First-principles data

Formula  Space group  Case  Theory  Mean transverse strain [%]
gallium cobalt fluoride GaCoF6  R-3  under uniaxial strain of -1.5% in the [0001] direction  r²SCAN  0.755